With DFT (r2SCAN), we obtain for a Cd_In center in rhombohedral InPdPtLa (R3m, no. 160) (1 in 8) a lattice constant a of 4.645 Å, a lattice constant c of 14.32 Å, a mean distance from the doped site to its 6 nearest neighbours of 2.776 Å and a change in volume per atom of -0.209 %.
With hybrid DFT (HSE06), we obtain for Na10AsPO8Te2 (P-4m2) a density of 2.769 g/cm³, a mean distance to the nearest neighbour of 2.048 Å, a lattice constant a of 7.370 Å, a lattice constant c of 7.939 Å, a mean distance from P to its 4 nearest neighbours of 1.547 Å and a mean distance from As to its 4 nearest neighbours of 1.688 Å.
With hybrid DFT (HSE06), we obtain for a neutral As-on-Ga antisite (site 1 of 6) in Ga8As5Sb3 (Pmm2) (32-atom cell) a calculated gap between filled and empty levels of 0.000 eV.
Calculations on a neutral V_Pd center in monoclinic NiPdFeMn (Cm, no. 8) (32-atom cell, from the pure elements) with DFT (PBEsol) yield a defect formation energy of 1.24 eV.
Calculations on a neutral N interstitial in La3PdAl3Si2 (P31m) (27-atom cell) with DFT (r2SCAN) yield a largest shift of a host atom of 0.428 Å.
With r²SCAN+D3(BJ), we obtain for a 2D form of orthorhombic neptunium triiodide (Cmcm, no. 63) (1 layer) a cleavage energy of 0.25 J/m2.
With mBEEF, we obtain for a Zn_Al center in hexagonal Al2MnSi (P63/mmc, no. 194) (1 in 16) a density of states within about 0.4 eV of the Fermi level of 0.491 states/eV per atom.
Calculations on the monoclinic PdIrSi2(001) surface (P21/m, no. 11) (12.1 Å film) with DFT (r2SCAN) yield a density of states within about 0.2 eV of the Fermi level of 0.302 states/eV per atom.